germanium [Fd-3m, cubic], Ag dopant at an Ge lattice site, 1/2⟨110⟩{001} Lomer edge dislocation,, Burgers vector 1/2⟨110⟩, line along ⟨110⟩, glide plane (001), core structure: 5/7 ring, one defect per 16.1 Å of line by DFT (r2SCAN) (remark: the crystal between the cell's cores is strongly sheared) -> dNN(Ag), bulk, q = +1 2.48 Å, Löwdin partial charge of Ag in the bulk for the +1 charge state 0.72 e